Simulation summary

Formula; Symmetry; System; Theory; Calculated band-gap energy [eV]
Be3HgS3Se; P3m1; -; HSE06; 2.16
AlPdCaSi2; No. 119; -; HSE12s; 0.00
ordered Mg0.5Cd0.25Zn0.25S; No. 115; -; LDA; 2.08
ordered Cs0.5K0.5F; No. 166; -; CAM-B3LYP; 10.72
Ca2AuSb; Fm-3m; -; MS0; 0.27
γ-germanium(IV) nitride; No. 227; +1% uniaxial strain along [001]; rMS-RPBEl; 2.17
In2RhIr; No. 123; -; PBEsol; 0.00
Li2NaSe9; No. 44; -; LDA; 0.00
RbCsGeBr4; No. 107; -; r2SCAN+D3(BJ)-ATM; 1.32
Sc2GeTe4; No. 12; -; LC-ωPBE; 4.43
VTa5C3; No. 156; -; PBEsol; 0.00
W2Ca3As6; No. 139; -; MS0; 0.00